- Zr4NiCu (P4/mcc), neutral Zr vacancy, 24-atom cell: r2SCAN mean outward shift of the defect site's first shell of neighbours -0.091 Å, largest shift of a host atom 1.237 Å
- SrLa3Rh8 (R3m), neutral Rh monovacancy (site 4 of 4), 36-atom cell: r2SCAN mean outward shift of the defect site's first shell of neighbours 0.020 Å, largest shift of a host atom 0.108 Å
- NaAu3HfTe4 (P-43m), neutral Hf monovacancy, 36-atom cell: r2SCAN mean outward shift of the defect site's first shell of neighbours -0.168 Å, largest shift of a host atom 0.168 Å
- SrCa3Rh (P-1), neutral Rh monovacancy, 30-atom cell: r2SCAN mean outward shift of the defect site's first shell of neighbours 0.106 Å, largest shift of a host atom 0.304 Å
- TiHfTaSe6 (P3m1), neutral Se monovacancy (site 2 of 6), 36-atom cell: r²SCAN+D3(BJ) mean outward shift of the defect site's first shell of neighbours -0.012 Å, largest shift of a host atom 0.035 Å
- GaAl3N3P (Amm2), neutral Al on the Ga site, 64-atom cell: r2SCAN mean outward shift of the defect site's first shell of neighbours -0.041 Å, largest shift of a host atom 0.059 Å
- Ag2PbMnCl6 (R-3), neutral Ag monovacancy, 30-atom cell: r2SCAN mean outward shift of the defect site's first shell of neighbours 0.074 Å, largest shift of a host atom 0.231 Å
- Rh2AsBi (P21/c), neutral Bi vacancy, 32-atom cell: r2SCAN mean outward shift of the defect site's first shell of neighbours 0.061 Å, largest shift of a host atom 0.128 Å
- pašavaite (Pd3Pb2Te2), neutral Pd monovacancy (10-fold site), 28-atom cell: r2SCAN mean outward shift of the defect site's first shell of neighbours -0.081 Å, largest shift of a host atom 0.294 Å
- In2Al5P3Sb4 (Cm), neutral Al monovacancy (site 5 of 5), 42-atom cell: r2SCAN mean outward shift of the defect site's first shell of neighbours -0.304 Å, largest shift of a host atom 0.312 Å
- Nb2VMo (F-43m), neutral Mo-on-Nb antisite (next to 4 Mo and 4 Nb), 32-atom cell: r2SCAN mean outward shift of the defect site's first shell of neighbours -0.034 Å, largest shift of a host atom 0.036 Å
- Ba3PbSn2O9 (P-3m1), neutral Sn monovacancy, 30-atom cell: r2SCAN mean outward shift of the defect site's first shell of neighbours 0.106 Å, largest shift of a host atom 0.227 Å
- GaAl5P6 (R3), neutral Ga monovacancy, 48-atom cell: HSE06 mean outward shift of the defect site's first shell of neighbours -0.003 Å, largest shift of a host atom 0.027 Å
- BaPt2Sb2 (C2/m), neutral Ba monovacancy, 40-atom cell: r2SCAN mean outward shift of the defect site's first shell of neighbours -0.025 Å, largest shift of a host atom 0.134 Å
- ZnHfN2 (I-42d), neutral Zn on the Hf site, 32-atom cell: r2SCAN mean outward shift of the defect site's first shell of neighbours -0.007 Å, largest shift of a host atom 0.077 Å
- Ga7P6As (Cm), neutral P vacancy (site 6 of 6), 28-atom cell: r2SCAN mean outward shift of the defect site's first shell of neighbours -0.182 Å, largest shift of a host atom 0.671 Å
- B5SbAs4 (R3m), neutral As monovacancy (site 2 of 4), 30-atom cell: PBEsol mean outward shift of the defect site's first shell of neighbours 0.147 Å, largest shift of a host atom 0.184 Å
- Mg2Cd4S3Se3 (P3m1), neutral S vacancy (next to 3 Cd and 1 Mg), 36-atom cell: HSE06 mean outward shift of the defect site's first shell of neighbours -0.289 Å, largest shift of a host atom 0.334 Å
- ordered AlAs0.25Sb0.75 (P3m1), neutral Sb monovacancy (site 2 of 3), 72-atom cell: r2SCAN mean outward shift of the defect site's first shell of neighbours -0.231 Å, largest shift of a host atom 0.584 Å
- ordered SnS1.25Te0.75 (P3m1), neutral Sn monovacancy (site 1 of 4), 36-atom cell: r²SCAN+D3(BJ) mean outward shift of the defect site's first shell of neighbours 0.718 Å, largest shift of a host atom 1.505 Å
- HfSn2GeO8 (Cm), neutral O monovacancy (site 1 of 8), 36-atom cell: HSE06 mean outward shift of the defect site's first shell of neighbours -0.171 Å, largest shift of a host atom 0.614 Å
- Al6N3P2As (Pm), neutral N on the P site (site 1 of 2), 24-atom cell: r2SCAN mean outward shift of the defect site's first shell of neighbours -0.200 Å, largest shift of a host atom 0.347 Å
- BaCaZnTe3 (Cmcm), neutral Zn vacancy, 36-atom cell: r2SCAN mean outward shift of the defect site's first shell of neighbours -0.019 Å, largest shift of a host atom 0.126 Å
- K2AgVS4 (C2/c), neutral K on the Ag site, 32-atom cell: HSE06 mean outward shift of the defect site's first shell of neighbours 0.039 Å, largest shift of a host atom 0.675 Å